DFT-r2SCAN gives Ni2GaSi (space group P-6m2) an energy relative to competing phases of 21 meV per atom and a density of states at the Fermi energy of 0.41 per eV per atom.

DFT-r2SCAN gives triclinic Ga2Ge2MoTi (space group P1) an energy relative to competing phases of 48 meV per atom and a density of states at the Fermi energy of 0.36 per eV per atom.

DFT-r2SCAN gives orthorhombic CsO5PdRbTe (space group Pmmn) (remark: with spin-orbit coupling) an energy relative to competing phases of 41 meV per atom.

DFT-r2SCAN predicts that triclinic BeSe7TeZn7 (space group P1) has an energy relative to competing phases of 18 meV per atom.